Calculated properties

PBEsol predicts that Sr2VSe4 (I4/mmm) has an electronic density of states near the Fermi level (within about 0.2 eV) of 0.459 states/eV per atom, a spin polarization near the Fermi level of 78.51 % and a maximum spin magnetic moment on a single atom of 0.949 μ_B.